DFT results

| formula | system | method | remark | stable charge with the Fermi level at the VBM of amorphous InGaZnO4 [e] | stable charge with the Fermi level at the CBM of amorphous InGaZnO4 [e] |
|---|---|---|---|---|---|
| substitutional N on an O site near the amorphous SiO$_{2}$/amorphous InGaZnO$_{4}$ interface | 2.5 Å into the amorphous InGaZnO4 from interface 1, at a site bonded to 1 Ga + 1 In + 1 Zn | HSE06 | one site in one model; shallow levels aren't counted; includes a wider rearrangement of the stack; a more oxidized form may be more stable; its depth differs with its charge | 5 | -1 |